With r2SCAN+rVV10, we obtain for tin tetrachloride [P2$_{1}$/c, no. 14] a bulk over shear modulus of 1.53, a longitudinal sound speed of 2.33 km/s, a transverse sound speed of 1.38 km/s, a mean sound speed of 1.52 km/s, a Debye temperature of 146 K and a minimum lattice thermal conductivity of 0.29 W/(m K).